| crystal | symmetry | functional | remark | E_form [eV atom⁻¹] |
|---|---|---|---|---|
| Ta2NbCN2 | P3m1 | GGA-PBEsol | - | -1.02 |
| Mg2CdSe2S | Cmc2_1 | MS2 | doubtful: it includes the strain energy of another functional's geometry | -1.14 |
| sodium thallium chromium oxide NaTlCr4O8 | Pmmn | PBE+U | - | -2.06 |
| Ru-Ni-Cu-Al compound Ru2Ni2CuAl5 | P2/m | GGA-PBEsol | - | -0.61 |
| Bi2OSBr2 | P-4m2 | r²SCAN+D4 | - | -0.85 |
| scandium aluminum oxide ScAlO3 | R-3 | DFT-LDA | - | -3.61 |
| RuCoNi | I4mm | SCAN | doubtful: it includes the strain energy of another functional's geometry | 0.18 |
| Ti-Nb-Co compound Ti3NbCo8 | P-4m2 | PET-OMat-S (machine-learned potential) | - | -0.27 |
| yttrium telluride YTe | F-43m | PET-OMAD-S (machine-learned potential) | - | -0.89 |
| GaAl5P3As3 | P3m1 | PET-OMat-S (machine-learned potential) | - | -0.51 |
| Sr2RuO2S2 | Imm2 | GGA-PBE | - | -1.54 |
| chromium tantalum nitride CrTaN2 | R-3m | r²SCAN | doubtful: it includes the strain energy of another functional's geometry | -0.83 |